Q: What does transition-state theory with Eckart tunneling on ωB97M-V//ωB97X-D3(BJ) give for the gas-phase abstraction Ir(EtCp)(cod) + H → Ir(cyclo[C(CHCH3)CHCHCHCH])(cod) + H2 (cod: 1,5-cyclooctadiene) (remark: not checked against measurements)?
A: The log10 of the per-collision reaction probability at 100 °C in the high-pressure limit is -4.7, the log10 of the per-collision reaction probability at 200 °C in the high-pressure limit is -4.2, the log10 of the per-collision reaction probability at 300 °C in the high-pressure limit is -3.9 and the log10 of the per-collision reaction probability at 400 °C in the high-pressure limit is -3.6.

Task: estimate the transition-state theory on optB88-vdW//r²SCAN+rVV10 result for the reaction Ru(EtCp)2 → C14H17Ru* + H* (by C-H scission, on the surface's metal atoms; Ru(EtCp)2 = bis(ethylcyclopentadienyl)ruthenium) at a full inhibitor layer of hexanethiol (bound by HexSH → C6H13S* + ½ H2; 5.6 per nm²) on TiN (100), bare (1.78 nm² cell, gas at 10 Pa) (remark: not checked against measurements; from a constrained structure, not a true saddle; with estimated vibrations).
Answer: decadic logarithm of the reaction probability per incident molecule at 250 °C -66.2

Q: What does transition-state theory with Eckart tunneling on ωB97M-V//ωB97X-D3(BJ) give for the gas-phase ligand exchange Rh(CH2CHCHCH2)Cp + AlH3 → RhH(CH2CHCHCH2) + AlH2Cp (remark: not checked against measurements; in ωB97M-V at 300 °C it's limited by the products' separation, so only an upper bound; one step's saddle wasn't found in DFT)?
A: The log10 of the per-collision reaction probability at 100 °C in the high-pressure limit is -18.6, the log10 of the per-collision reaction probability at 200 °C in the high-pressure limit is -14.1, the log10 of the per-collision reaction probability at 300 °C in the high-pressure limit is -11.2 and the log10 of the per-collision reaction probability at 400 °C in the high-pressure limit is -9.2.

Task: estimate the transition-state theory with Eckart tunneling on ωB97M-V//ωB97X-D3(BJ) result for WOCl4 + SiH4 → WH(SiH3O)Cl4 (addition, gas phase) (remark: not checked against measurements; may be far slower at low pressure).
Answer: log10 of the per-collision reaction probability at 100 °C in the high-pressure limit -18.7, log10 of the per-collision reaction probability at 200 °C in the high-pressure limit -15.6, log10 of the per-collision reaction probability at 300 °C in the high-pressure limit -13.6 and log10 of the per-collision reaction probability at 400 °C in the high-pressure limit -12.1

Task: estimate the transition-state theory with Eckart tunneling on ωB97M-V//ωB97X-D3(BJ) result for the gas-phase reaction HfCpCl3 + Si(OCH3)(OSiH3)3 → Hf(CH3O)Cl3 + Si(OSiH3)3(cyclo[CHCHCHCHCH]) (second reactant: a molecular model of a methoxy group; surface modeled: silica) (remark: not checked against measurements; another of the model's groups binds in the highest saddle, which may lie too low).
Answer: log10 of the per-collision reaction probability at 100 °C in the high-pressure limit -30.6, log10 of the per-collision reaction probability at 200 °C in the high-pressure limit -26.1, log10 of the per-collision reaction probability at 300 °C in the high-pressure limit -23.0 and log10 of the per-collision reaction probability at 400 °C in the high-pressure limit -20.8

Task: estimate the transition-state theory with Eckart tunneling on ωB97M-V//ωB97X-D3(BJ) result for the gas-phase reaction SiCl3(CH2CH2CH3) + Si(OH)(CH3)(OSiH3)2 → Si(CH3)(OSiH3)2(OSiCl2(CH2CH2CH3)) + HCl (second reactant: a molecular model of a silanol beside a methyl; surface modeled: a low-k organosilicate) (remark: not checked against measurements; part of the path wasn't followed, so the barrier may be higher).
Answer: log10 of the per-collision reaction probability at 100 °C in the high-pressure limit -14.8, log10 of the per-collision reaction probability at 200 °C in the high-pressure limit -13.4, log10 of the per-collision reaction probability at 300 °C in the high-pressure limit -12.5 and log10 of the per-collision reaction probability at 400 °C in the high-pressure limit -11.9

Task: estimate the transition-state theory with Eckart tunneling on ωB97M-V//ωB97X-D3(BJ) result for the gas-phase ligand-exchange reaction Si(OCH3)4 + Al(CH3)3 → Si(CH3)(OCH3)3 + Al(CH3O)(CH3)2 (remark: not checked against measurements).
Answer: log10 of the per-collision reaction probability at 100 °C in the high-pressure limit -11.1, log10 of the per-collision reaction probability at 200 °C in the high-pressure limit -10.2, log10 of the per-collision reaction probability at 300 °C in the high-pressure limit -9.5 and log10 of the per-collision reaction probability at 400 °C in the high-pressure limit -9.0

Q: What does transition-state theory with Eckart tunneling on ωB97M-V//ωB97X-D3(BJ) give for the gas-phase protolysis Cu(iPr-amd) + CH3OH → Cu(CH3O) + HiPr-amd (HiPr-amd: N,N'-diisopropylacetamidine, iPr-amd: N,N'-diisopropylacetamidinate) (remark: this method missed its lab check on rates; in ωB97M-V at 300 °C it's limited by the products' separation, so only an upper bound; overstated, as the saddle lies below the reactants; the pair may be trapped as a complex)?
A: The log10 of the per-collision reaction probability at 100 °C in the high-pressure limit is -7.7, the log10 of the per-collision reaction probability at 200 °C in the high-pressure limit is -5.9, the log10 of the per-collision reaction probability at 300 °C in the high-pressure limit is -4.8 and the log10 of the per-collision reaction probability at 400 °C in the high-pressure limit is -3.9.

Task: estimate the transition-state theory on HSE06-D3(BJ)//r²SCAN+rVV10 result for the reaction O-H* + SiMe3(NMe2) → O-SiMe3* + HNMe2 (SiMe3(NMe2) = (dimethylamino)trimethylsilane) on amorphous MoO3 with an OH density of 4.1 nm⁻², as a model of native Mo oxide (1.46 nm² cell, gas at 10 Pa) (remark: r2SCAN+rVV10 missed its lab check on sticking probabilities; a lower, reacted state exists; from a constrained structure, not a true saddle; one patch of a glass that a learned potential made; with estimated vibrations).
Answer: decadic logarithm of the reaction probability per incident molecule at 250 °C -4.9

Q: What does transition-state theory on rev-vdW-DF2//r²SCAN+rVV10 give for the reaction O-H* + Mo(NtBu)2(NMe2)2 → O-Mo(NtBu)2(NMe2)* + HNMe2 (Mo(NtBu)2(NMe2)2 = bis(tert-butylimido)bis(dimethylamido)molybdenum) on a-SiO2 with a surface OH coverage of 4.1 per nm² (1.45 nm² cell, gas at 10 Pa) (remark: this method missed its lab check on sticking probabilities; an upper limit; no saddle was found; one patch of a glass that a learned potential made; the slab has a lower form)?
A: The decadic logarithm of the reaction probability per incident molecule at 250 °C is 0.0.

Task: estimate the transition-state theory with Eckart tunneling on ωB97M-V//ωB97X-D3(BJ) result for the gas-phase oxidative addition RhCp(CO) + H2O → RhHCp(OH)(CO) (remark: this method missed its lab check on rates; may be far slower at low pressure).
Answer: log10 of the per-collision reaction probability at 100 °C in the high-pressure limit -7.6, log10 of the per-collision reaction probability at 200 °C in the high-pressure limit -7.0, log10 of the per-collision reaction probability at 300 °C in the high-pressure limit -6.6 and log10 of the per-collision reaction probability at 400 °C in the high-pressure limit -6.3

Q: What does transition-state theory with Eckart tunneling on ωB97M-V//ωB97X-D3(BJ) give for the bimolecular gas-phase abstraction step CH3 + Al(CH3)2Cl → CH3Cl + Al(CH3)2?
A: The log10 of the per-collision reaction probability at 100 °C in the high-pressure limit is -26.3, the log10 of the per-collision reaction probability at 200 °C in the high-pressure limit is -21.6, the log10 of the per-collision reaction probability at 300 °C in the high-pressure limit is -18.5 and the log10 of the per-collision reaction probability at 400 °C in the high-pressure limit is -16.3.

Task: estimate the transition-state theory with Eckart tunneling on ωB97M-V//ωB97X-D3(BJ) result for the gas-phase proton-transfer reaction SiH3N(CH3)2 + HI → SiH3I + HN(CH3)2 (remark: this method missed its lab check on rates; overstated, as the saddle lies below the reactants).
Answer: log10 of the per-collision reaction probability at 100 °C in the high-pressure limit -2.5, log10 of the per-collision reaction probability at 200 °C in the high-pressure limit -2.9, log10 of the per-collision reaction probability at 300 °C in the high-pressure limit -3.2 and log10 of the per-collision reaction probability at 400 °C in the high-pressure limit -3.4

Task: estimate the transition-state theory on r²SCAN+rVV10 result for the reaction O-H* + Hf(NEtMe)4 → O-Hf(NEtMe)3* + HNEtMe (Hf(NEtMe)4 = tetrakis(ethylmethylamido)hafnium) on β-Si3N4(0001) surface with OH and NH densities of 6.0 and 6.0 nm⁻², respectively (1.50 nm² cell, gas at 10 Pa) (remark: this method missed its lab check on sticking probabilities; an upper limit; no saddle was found; the slab has a lower form).
Answer: decadic logarithm of the reaction probability per incident molecule at 250 °C 0.0

Task: estimate the transition-state theory with Eckart tunneling on ωB97M-V//ωB97X-D3(BJ) result for the gas-phase ligand-exchange reaction MoO2Cl2 + Zn(C2H5)2 → MoO2(C2H5)Cl + Zn(C2H5)Cl (remark: not checked against measurements).
Answer: log10 of the per-collision reaction probability at 100 °C in the high-pressure limit -7.1, log10 of the per-collision reaction probability at 200 °C in the high-pressure limit -7.0, log10 of the per-collision reaction probability at 300 °C in the high-pressure limit -6.9 and log10 of the per-collision reaction probability at 400 °C in the high-pressure limit -6.8

Task: estimate the transition-state theory on r²SCAN+rVV10 result for the reaction Mo(PhEt)2 → C16H19Mo* + H* (by C-H scission; Mo(PhEt)2 = bis(ethylbenzene)molybdenum) at a full inhibitor layer of bis(dimethylamino)dimethylsilane (bound by SiMe2(NMe2)2 → SiC4H12N* + C2H6N*; 1.3 per nm²) on bare W(110) (1.48 nm² cell, gas at 10 Pa) (remark: not checked against measurements; a structure isn't fully relaxed; the inhibitors move aside, over an unknown barrier; with estimated vibrations).
Answer: decadic logarithm of the reaction probability per incident molecule at 250 °C -9.3

Q: What does transition-state theory with Eckart tunneling on ωB97M-V//ωB97X-D3(BJ) give for the gas-phase protolysis Co(acac)2 + HCOOH → Co(HCOO)(acac) + Hacac (Hacac: acetylacetone (enol), acac: acetylacetonate) (remark: this method missed its lab check on rates; overstated, as the saddle lies below the reactants)?
A: The log10 of the per-collision reaction probability at 100 °C in the high-pressure limit is -4.3, the log10 of the per-collision reaction probability at 200 °C in the high-pressure limit is -4.3, the log10 of the per-collision reaction probability at 300 °C in the high-pressure limit is -4.5 and the log10 of the per-collision reaction probability at 400 °C in the high-pressure limit is -4.6.

Task: estimate the transition-state theory on rev-vdW-DF2//r²SCAN+rVV10 result for the reaction [C4H9S]* + Hf(NMe2)4 → NMe2* + [C4H9S]Hf(NMe2)3 (Hf(NMe2)4 = tetrakis(dimethylamido)hafnium) at a full inhibitor layer of butanethiol (bound by BuSH + OH* → C4H9S* + H2O; 2.7 per nm²) on a-TiO2 with a surface OH coverage of 4.1 per nm² (1.46 nm² cell, gas at 10 Pa) (remark: not checked against measurements; no saddle was found; one patch of a glass that a learned potential made; the products lie above the transition state; with estimated vibrations).
Answer: decadic logarithm of the reaction probability per incident molecule at 250 °C -2.1

Task: estimate the transition-state theory on ωB97M-V//r²SCAN+rVV10 result for the reaction O-H* + Hf(OiPr)4 → O-Hf(OiPr)3* + iPrOH (Hf(OiPr)4 = tetraisopropoxohafnium) on a-Al2O3 with a surface OH coverage of 7.2 per nm² (2.22 nm² cell, gas at 10 Pa) (remark: r2SCAN+rVV10 missed its lab check on sticking probabilities; a higher saddle may lie on the way; an upper limit; no saddle was found; one patch of a glass that a learned potential made; the slab has a lower form).
Answer: decadic logarithm of the reaction probability per incident molecule at 250 °C 0.0

Task: estimate the transition-state theory on optB88-vdW//r²SCAN+rVV10 result for the reaction CoCp(CO)2 → Co(C5H5)(CO)* + CO* (CoCp(CO)2 = dicarbonyl(cyclopentadienyl)cobalt) on clean ruthenium (0001) surface (1.01 nm² cell, gas at 10 Pa) (remark: r2SCAN+rVV10 missed its lab check on sticking probabilities; an upper limit; no saddle was found).
Answer: decadic logarithm of the reaction probability per incident molecule at 250 °C 0.0

Q: What does transition-state theory with Eckart tunneling on ωB97M-V//ωB97X-D3(BJ) give for the gas-phase formation of Ga(SiH3)F2 and HF from GaF3 and SiH4 by silylation (remark: not checked against measurements)?
A: The log10 of the per-collision reaction probability at 100 °C in the high-pressure limit is -19.0, the log10 of the per-collision reaction probability at 200 °C in the high-pressure limit is -15.7, the log10 of the per-collision reaction probability at 300 °C in the high-pressure limit is -13.4 and the log10 of the per-collision reaction probability at 400 °C in the high-pressure limit is -11.8.

Q: What does transition-state theory with Eckart tunneling on ωB97M-V//ωB97X-D3(BJ) give for MoOF4 + HCl → Mo(OH)ClF4 (addition, gas phase) (remark: not checked against measurements; may be far slower at low pressure)?
A: The log10 of the per-collision reaction probability at 100 °C in the high-pressure limit is -19.9, the log10 of the per-collision reaction probability at 200 °C in the high-pressure limit is -16.6, the log10 of the per-collision reaction probability at 300 °C in the high-pressure limit is -14.4 and the log10 of the per-collision reaction probability at 400 °C in the high-pressure limit is -12.8.

Q: What does transition-state theory with Eckart tunneling on ωB97M-V//ωB97X-D3(BJ) give for the gas-phase abstraction Ru(acac)2(CO)2 + H → Ru(CH3C(O)CHC(CH2)O)(acac)(CO)2 + H2 (acac: acetylacetonate) (remark: not checked against measurements)?
A: The log10 of the per-collision reaction probability at 100 °C in the high-pressure limit is -6.2, the log10 of the per-collision reaction probability at 200 °C in the high-pressure limit is -5.5, the log10 of the per-collision reaction probability at 300 °C in the high-pressure limit is -4.9 and the log10 of the per-collision reaction probability at 400 °C in the high-pressure limit is -4.5.

Q: What does transition-state theory on r²SCAN+rVV10 give for the reaction MoCl5 → MoCl4* + Cl* at a full inhibitor layer of diethyl disulfide (bound by Et2S2 → 2 C2H5S*; 2.6 per nm²) on clean molybdenum (110) surface (1.54 nm² cell, gas at 10 Pa) (remark: not checked against measurements; an upper limit; the inhibitors move aside, over an unknown barrier; with estimated vibrations)?
A: The decadic logarithm of the reaction probability per incident molecule at 400 °C is 0.0.

Q: What does transition-state theory on optB88-vdW//r²SCAN+rVV10 give for the reaction MoCl5 → MoCl4* + Cl* on bare NiSi(010), in the setting Pnma, whose b is the shortest axis (1.13 nm² cell, gas at 10 Pa) (remark: r2SCAN+rVV10 missed its lab check on sticking probabilities; an upper limit; no saddle was found; the slab has a lower form)?
A: The decadic logarithm of the reaction probability per incident molecule at 250 °C is 0.0.

Q: What does transition-state theory with Eckart tunneling on ωB97M-V//ωB97X-D3(BJ) give for the gas-phase reaction Si(CH3)3(OCH3) + Si(OH)(OSiH3)3 → Si(OH)(CH3)3 + Si(OCH3)(OSiH3)3 (second reactant: a molecular model of a lone silanol; surface modeled: silica) (remark: not checked against measurements; part of the path wasn't followed, so the barrier may be higher)?
A: The log10 of the per-collision reaction probability at 100 °C in the high-pressure limit is -19.0, the log10 of the per-collision reaction probability at 200 °C in the high-pressure limit is -16.9, the log10 of the per-collision reaction probability at 300 °C in the high-pressure limit is -15.5 and the log10 of the per-collision reaction probability at 400 °C in the high-pressure limit is -14.4.

Q: What does transition-state theory with Eckart tunneling on ωB97M-V//ωB97X-D3(BJ) give for the gas-phase protolysis MoCp(CO)2(NO) + HCl → MoCl(CO)2(NO) + CpH (remark: this method missed its lab check on rates)?
A: The log10 of the per-collision reaction probability at 100 °C in the high-pressure limit is -20.5, the log10 of the per-collision reaction probability at 200 °C in the high-pressure limit is -17.2, the log10 of the per-collision reaction probability at 300 °C in the high-pressure limit is -15.0 and the log10 of the per-collision reaction probability at 400 °C in the high-pressure limit is -13.4.

Q: What does transition-state theory with Eckart tunneling on ωB97M-V//ωB97X-D3(BJ) give for the abstraction GaF3(g) + H(g) → GaF2(g) + HF(g)?
A: The log10 of the per-collision reaction probability at 100 °C in the high-pressure limit is -5.3, the log10 of the per-collision reaction probability at 200 °C in the high-pressure limit is -4.6, the log10 of the per-collision reaction probability at 300 °C in the high-pressure limit is -4.1 and the log10 of the per-collision reaction probability at 400 °C in the high-pressure limit is -3.7.

Q: What does transition-state theory with Eckart tunneling on ωB97M-V//ωB97X-D3(BJ) give for the gas-phase reaction HCl + SiH(NH2)3 → H2 + SiCl(NH2)3 (second reactant: a molecular model of a hydride on nitride; surface modeled: silicon nitride) (remark: not checked against measurements)?
A: The log10 of the per-collision reaction probability at 100 °C in the high-pressure limit is -17.0, the log10 of the per-collision reaction probability at 200 °C in the high-pressure limit is -14.3, the log10 of the per-collision reaction probability at 300 °C in the high-pressure limit is -12.6 and the log10 of the per-collision reaction probability at 400 °C in the high-pressure limit is -11.3.

Q: What does transition-state theory with Eckart tunneling on ωB97M-V//ωB97X-D3(BJ) (ωB97X-V for some structures) give for the gas-phase oxidative addition MoCp(CO)(NO) + CH3OH → MoH(CH3O)Cp(CO)(NO) (remark: this method missed its lab check on rates; may be far slower at low pressure)?
A: The log10 of the per-collision reaction probability at 100 °C in the high-pressure limit is -6.1, the log10 of the per-collision reaction probability at 200 °C in the high-pressure limit is -6.1, the log10 of the per-collision reaction probability at 300 °C in the high-pressure limit is -6.0 and the log10 of the per-collision reaction probability at 400 °C in the high-pressure limit is -5.9.

Task: estimate the transition-state theory with Eckart tunneling on ωB97M-V//ωB97X-D3(BJ) result for the gas-phase ligand-exchange reaction AlCl3 + Si2H6 → AlHCl2 + SiH3SiH2Cl (remark: not checked against measurements).
Answer: log10 of the per-collision reaction probability at 100 °C in the high-pressure limit -13.8, log10 of the per-collision reaction probability at 200 °C in the high-pressure limit -11.9, log10 of the per-collision reaction probability at 300 °C in the high-pressure limit -10.7 and log10 of the per-collision reaction probability at 400 °C in the high-pressure limit -9.8

Q: What does transition-state theory with Eckart tunneling on ωB97M-V//ωB97X-D3(BJ) give for the gas-phase ligand exchange NbI5 + AlH(CH3)2 → NbHI4 + Al(CH3)2I (remark: not checked against measurements; in ωB97M-V at 300 °C it's limited by collisions, so only an upper bound; overstated, as the saddle lies below the reactants)?
A: The log10 of the per-collision reaction probability at 100 °C in the high-pressure limit is 0.0, the log10 of the per-collision reaction probability at 200 °C in the high-pressure limit is 0.0, the log10 of the per-collision reaction probability at 300 °C in the high-pressure limit is 0.0 and the log10 of the per-collision reaction probability at 400 °C in the high-pressure limit is 0.0.